First-principles data

crystal & theory & remark & result \\
\hline
Fe adatom defect in free-standing monolayer h-BN & HSE06 & a hybrid suits the metal reservoir poorly; not checked against measurements & defect formation energy in the neutral charge state, with the Fe chemical potential set by bcc Fe 3.31 eV \\
H_ad–W_Mo complex, free-standing 2H-phase MoTe$_2$ single layer & r2SCAN+rVV10 & the same atoms are lower as another defect; not checked against measurements & formation energy when neutral (from bcc W, H2 gas and bcc Mo) 2.25 eV \\
vacancy of Mo beside O on Se's site in free-standing monolayer 2H-MoSe2 & r2SCAN+rVV10 & a lower bound, as the guest's own compounds aren't counted; not checked against measurements & neutral defect formation energy (Mo-rich, O from O$_2$ gas) 3.22 eV; neutral defect formation energy (Se-rich, O from O$_2$ gas) 2.19 eV \\
Ni on S's site in free-standing monolayer 1T-HfS2 & rev-vdW-DF2 & a lower bound, as the guest's own compounds aren't counted; not checked against measurements & formation energy of the neutral defect under Hf-rich conditions, with μ_Ni referenced to fcc Ni 1.28 eV; formation energy of the neutral defect under S-rich conditions, with μ_Ni referenced to fcc Ni 3.64 eV \\
Zn on In's site beside a vacancy of Se in free-standing monolayer InSe & r2SCAN+rVV10 & not checked against measurements & formation energy when neutral (from hcp Zn, solid In and solid Se) 2.95 eV \\
OH on S's site in free-standing monolayer GeS (puckered) & r2SCAN+rVV10 & not checked against measurements & formation energy when neutral (from O2 gas, H2 gas and α-S) -0.76 eV \\
Sc_Se defect in a free-standing 2H-WSe$_2$ monolayer & rev-vdW-DF2 & not checked against measurements & formation energy of the neutral defect with hcp Sc and solid Se as references 2.12 eV \\
C_N(inner) in freestanding 1L WSi$_2$N$_4$ & r2SCAN+rVV10 & depends on the cell's size; not checked against measurements & formation energy when neutral (from graphite and N2 gas) 3.06 eV \\
an adatom of In on free-standing monolayer GaS & r2SCAN+rVV10 & not checked against measurements & charge-neutral formation energy relative to the elemental solid of In 1.83 eV \\
Sb-for-S substitution in a freestanding 1T-phase PtS$_2$ monolayer & HSE06 & a hybrid suits the metal reservoir poorly; not checked against measurements & formation energy of the neutral defect relative to solid Sb and α-S 1.41 eV \\
an adatom of Pt on free-standing monolayer 1T-ZrSe2 & HSE06 & a hybrid suits the metal reservoir poorly; not checked against measurements & formation energy of the neutral defect relative to bulk fcc Pt 0.59 eV \\
H_ad–Sn_Mo complex, free-standing 2H-phase MoS$_2$ single layer & rev-vdW-DF2 & not checked against measurements & formation energy when neutral (from α-Sn, H2 gas and bcc Mo) 5.36 eV \\
freestanding 2H-phase WS$_2$ monolayer with one S atom replaced by P under 2% in-plane biaxial tension & HSE06 & a lower bound, as the guest's own compounds aren't counted; not checked against measurements & E$_f$(q=0) under W-rich conditions with black P as the P reference 0.67 eV; E$_f$(q=0) under S-rich conditions with black P as the P reference 2.02 eV \\
substitutional Pb on the Ga site in freestanding GaSe monolayer & r2SCAN+rVV10 & not checked against measurements & neutral formation energy referenced to fcc Pb and solid Ga 1.91 eV \\
an adatom of Pd on free-standing monolayer 1T-HfSe2 & r2SCAN+rVV10 & not checked against measurements & formation energy of the neutral defect relative to bulk fcc Pd 0.80 eV \\